Task: estimate the r²SCAN ΔSCF on r²SCAN+rVV10 geometries result for a surface Ti atom (bonded to 5 O, and to I of the adsorbate; 1.6 Å below the adsorbate-free surface's top heavy atom; one of 3 alike) beside intact adsorbed HfI4 on hydroxylated anatase TiO2(001), with 4.7 terminal OH per nm² (coverage 0.78 per nm²) (remark: its lab check passed, but had no case like this; the real surface's full reconstruction is left out; less sure for a transition metal in a compound).
Answer: Ti 2p3/2 initial-state shift vs. the substrate line -0.29 eV